| Formula | Space group | System | Functional | Remark | Result |
|---|---|---|---|---|---|
| tetragonal AgInMn2Te4 | I-42m | - | PBEsol+SOC | - | largest spin moment on one atom 4.154 μB; largest orbital moment on one atom, in size 0.032 μB |
| tetragonal CsF4TlZn | I4mm | under uniaxial strain of +2% in the [001] direction | r2SCAN | - | mean transverse strain -0.382 % |
| trigonal AgCdCl3 | P-31m | - | r2SCAN-L | doubtful | hole mass (harmonic mean over directions) 1.521 m_e |
| monoclinic BaBr2SrTe | P2/m | - | rVV10 | - | volume 39 Å³ per atom |